Calculated properties

formula & space group & functional & result \\
\hline
trigonal AlLaO6Te & P312, #149 & HSE & magnetic moment per atom 0.00 μ_B/atom \\
spinel Al2CdO4 & Fd-3m, #227 & HSE & smallest HSE06 direct gap between the first and second conduction bands near the band edge (up to 5 eV) 4.09 eV \\
tetragonal CuLiO2 & I41/amd, #141 & r²SCAN+U+rVV10, Reuss's bound at 300 K & K_R (300 K, r2SCAN+U) 129.0 GPa \\
AgCu2PSe4 & I-42m & HSE06+D3 & E_form -0.20 eV atom⁻¹ \\
monoclinic In2S4Sc & C2/m, #12 & r²SCAN+rVV10 & E_form -1.20 eV atom⁻¹ \\
tetragonal CsGeMg3Sb & P4/nmm, #129 & HSE & magnetic moment per atom 0.00 μ_B/atom \\
monoclinic I4K2Zn & P21, #4 & r²SCAN+rVV10 & orientation-averaged dn/dp 58.81 10⁻³ per GPa; max. stress optical coefficient (SOC) 17.4 per TPa; maximum acousto-optic figure of merit M_2 for longitudinal waves 74.29 10⁻¹⁵ s³/kg; Brillouin figure (n⁷p²/ρv)_max 454.4 10⁻⁹ m² s/kg \\
orthorhombic Nb3W(013) slab & Immm, #71 & r²SCAN & workfunction 3.82 eV \\
monoclinic ordered Sn0.125Ge0.875B3 & Cm, #8 & DD-r²SCANH with spin-orbit coupling & computed bandgap energy 1.79 eV \\
tetragonal Al2BaSi2 & I4/mmm, #139 & GGA-PBEsol & bulk elastic modulus 49 GPa \\
rhombohedral Ag2F4Li3(10-14) slab & R-3m, #166 & r²SCAN & workfunction 4.80 eV \\
Sc2Te3 & C2/m & optB86b-vdW & E_form -1.24 eV atom⁻¹ \\